DFT results

Q: What does PBE give for Pb_In (site 4 of 7) in As2In7Sb5 [R3m] (4.76% Pb doping)?
A: The lattice constant a is 4.624 Å, the lattice constant c is 79.00 Å, the mean distance from the doped site to its 4 nearest neighbours is 2.927 Å and the change in volume per atom is 0.890 %.

Task: estimate the PBEsol result for YCo2Ge2 [I4/mmm].
Answer: volume 15.3 Å³/atom

Task: estimate the PET-MAD-S 1.6 (machine-learned potential) result for C5Ta2TiW2 [I4/mmm].
Answer: shear modulus (Hill average) 167.1 GPa, Young's modulus (Hill average) 421.3 GPa, elastic constant C11 503.0 GPa, elastic constant C12 279.4 GPa, elastic constant C13 114.6 GPa and elastic constant C33 616.8 GPa

Q: What does LDA give for a Co2Ni(0001) slab [P-3m1] (12.0-Å-thick slab)?
A: The net moment is 1.33 μB/atom.